First-principles data

formula & symmetry & system & functional & remark & result \\
\hline
Nb & Im$\bar{3}$m & substrate-free layer, 0.7 nm thick, parallel to the (110) plane, 3 layers of atoms, upper face decorated with ordered hydrogen adatoms (6.4 nm⁻²), J ∥ [1$\bar{1}$$\bar{1}$], T = 300 K, decomposed by projected weight in spheres around the atoms & r2SCAN & - & ballistic conductance fraction on the H adatoms 0.2 %; proportion of the total ballistic conductance G$_{bal}$ in atomic plane 1, counting from the top 36.7 %; proportion of the total ballistic conductance G$_{bal}$ in atomic plane 2, counting from the top 22.7 %; proportion of the total ballistic conductance G$_{bal}$ in atomic plane 3, counting from the top 40.4 % \\
CoSi & P2$_1$3 & substrate-free layer, 0.76 nm thick, parallel to the (111) plane, 12 atomic layers, inequivalent faces, top face Co-terminated and cut 0.71 Å above the next Si layer, ordered F overlayer of 3 atoms/nm² on the top face, T = 300 K, transport along [10$\bar{1}$], projected onto atomic spheres & r2SCAN & magnetic here, unlike the bulk, perhaps spuriously; functionals differ widely on its moments & fraction of the ballistic conductance carried by layer 12 from the top (Si) 1.6 % \\
IrSi & Pnma & substrate-free layer, 3.14 nm thick, parallel to the (001) plane, 40-atomic-layer slab, Si-terminated on both sides, unrelaxed spacing of 0.89 Å to the subsurface Ir layer, T = 300 K, transport along [010], projected onto atomic spheres & r2SCAN & - & fraction of the ballistic conductance carried by layer 13 from the top (Si) 0.3 %; fraction of the ballistic conductance carried by layer 14 from the top (Ir) 4.7 %; fraction of the ballistic conductance carried by layer 15 from the top (Ir) 4.8 %; fraction of the ballistic conductance carried by layer 16 from the top (Si) 0.4 %; fraction of the ballistic conductance carried by layer 17 from the top (Si) 0.3 %; fraction of the ballistic conductance carried by layer 18 from the top (Ir) 4.8 % \\
Co & P6$_3$/mmc & substrate-free layer, 1.19 nm thick, parallel to the (0001) plane, 6 layers of atoms, upper face decorated with ordered oxygen adatoms (9.6 nm⁻²), J ∥ [11$\bar{2}$0], T = 300 K, decomposed by projected weight in spheres around the atoms & PBEsol & - & ballistic conductance fraction on the O adatoms 2.1 %; proportion of the total ballistic conductance G$_{bal}$ in atomic plane 1, counting from the top 18.3 %; proportion of the total ballistic conductance G$_{bal}$ in atomic plane 2, counting from the top 13.5 %; proportion of the total ballistic conductance G$_{bal}$ in atomic plane 3, counting from the top 15.2 %; proportion of the total ballistic conductance G$_{bal}$ in atomic plane 4, counting from the top 17.6 %; proportion of the total ballistic conductance G$_{bal}$ in atomic plane 5, counting from the top 14.4 % \\